We ran r2SCAN with HSE06 band edges on the interface between RhAs and Si(110) (remark: this method failed its lab check) and found that its electron barrier is 0.61 eV and its hole barrier is 0.51 eV.
When Ge→Al substitution at the NiGe(101)/Ge(111) junction interface (1.79 x 10^14 cm^-2) is calculated with HSE06 (remark: an idealized interface; the same calculation in r2SCAN failed its lab check), the electron barrier is 0.51 eV and the hole barrier is 0.24 eV.
We ran r2SCAN with hybrid band edges on the amorphous Sc0.7Al0.3O0.91N0.39/GaN insulator-semiconductor interface (remark: a learned potential made the glass; this method failed a lab check: barrier for electrons) and found that its electron barrier is 1.271 eV.
We ran r2SCAN with HSE06 band edges on TaB2 on InGaP2(001) (remark: this method failed a lab check: a barrier's change between two contacts on one III–V crystal; this method failed a lab check: a barrier's change between two nitrides or other such compounds on Si or Ge) and found that its electron barrier is 0.63 eV and its hole barrier is 1.10 eV.
When a Ni3Si(100) (Pm-3m) contact to ZrO2(001) (P42/nmc) is calculated with r2SCAN+rVV10 with HSE06 band edges (remark: this method failed a lab check: a barrier's change between two metals on one substrate), the electron barrier is 1.37 eV and the hole barrier is 4.33 eV.
When the amorphous La0.6Ca0.4O1.3/GaN insulator-semiconductor interface is calculated with r2SCAN with hybrid band edges (remark: a learned potential made the glass; this method failed a lab check: barrier for electrons), the electron barrier is 1.615 eV.
When the interface between HfW2 and F-terminated diamond(001) is calculated with r2SCAN with HSE06 band edges (remark: this method failed its lab check), the electron barrier is 0.78 eV and the hole barrier is 4.52 eV.
When a Rh2P(100) (Fm-3m) contact to BeO(10-10) (P63mc) is calculated with r2SCAN+rVV10 with HSE06 band edges (remark: this method failed a lab check: a barrier's change between two metals on one substrate), the electron barrier is 5.12 eV and the hole barrier is 4.47 eV.
When a Ta2AlC(0001) (P63/mmc) contact to HfZrO4(001) (P21) [ferroelectric hafnia (100)] is calculated with r2SCAN+rVV10 with HSE06 band edges (remark: this method failed a lab check: a barrier's change between two metals on one substrate), the electron barrier is 1.19 eV and the hole barrier is 4.53 eV.
We ran r2SCAN+rVV10 with HSE06 band edges on a RhSi(110) (P213) contact to LiBr(110) (Fm-3m) (remark: this method failed a lab check: a barrier's change between two metals on one substrate) and found that its electron barrier is 3.48 eV and its hole barrier is 2.65 eV.
When TiAl(101) deposited on polar orthorhombic hafnia-structured ZrO2(100) is calculated with r2SCAN+rVV10 with HSE06 band edges, the electron barrier is 1.12 eV.
When the interface between ZrSi2 and In2AsP(001) is calculated with r2SCAN with HSE06 band edges (remark: this method failed a lab check: a barrier's change between two contacts on one III–V crystal; this method failed a lab check: a barrier's change between two nitrides or other such compounds on Si or Ge), the electron barrier is 0.05 eV and the hole barrier is 0.70 eV.
When P6/mmm YbSi2(10-11) on Immm K2PtS2(011) is calculated with r2SCAN+rVV10 with HSE06 band edges (remark: this method failed a lab check: a barrier's change between two metals on one substrate), the electron barrier is 1.15 eV and the hole barrier is 1.25 eV.
When an AuSn(10-10) (P63/mmc) contact to Bi2MoO6(110) (Pca21) is calculated with r2SCAN+rVV10 with HSE06 band edges (remark: this method failed a lab check: a barrier's change between two metals on one substrate), the electron barrier is 0.07 eV and the hole barrier is 2.98 eV.
When the interface between ScSi and Si(001), with Ir segregation is calculated with r2SCAN with HSE06 band edges (remark: this method failed its lab check), the electron barrier is 0.52 eV and the hole barrier is 0.59 eV.
We ran HSE06 on PtSi(001) contact to Si(001) with bismuth substituted for silicon at the interface (0.84 x 10^14 cm^-2) (remark: an idealized interface; the same calculation in r2SCAN failed its lab check) and found that its electron barrier is 0.76 eV and its hole barrier is 0.39 eV.